compound, space group, case, method, remark, result
Li7Pt, "Fm-3m, cubic", -, LDA (VWN), "doubtful: the k-mesh, or the interpolation on it, may be too coarse", density of electronic states g(E) within roughly 0.2 eV on either side of the Fermi level 0.356 states/eV per atom
Ni3Sb4, "C2/m, monoclinic", pressure: 7.5 GPa, DFT (LDA), -, density of electronic states g(E) within roughly 0.2 eV on either side of the Fermi level 0.454 states/eV per atom
AgPt6Zr, "P4/mmm, tetragonal", -2.4% isotropic strain within the (001) plane, hybrid DFT (HSE06), -, density of electronic states g(E) within roughly 0.2 eV on either side of the Fermi level 0.549 states/eV per atom
MoWLu2, "P4mm, tetragonal", -1% isotropic strain within the (100) plane, DFT (PBEsol), -, density of electronic states g(E) within roughly 0.2 eV on either side of the Fermi level 0.802 states/eV per atom; Fermi velocity averaged over the Fermi surface 3.480 10⁵ m/s; strain energy 2.944 meV atom⁻¹; average in-plane stress (σxx + σyy)/2 (tensile > 0) -2.127 GPa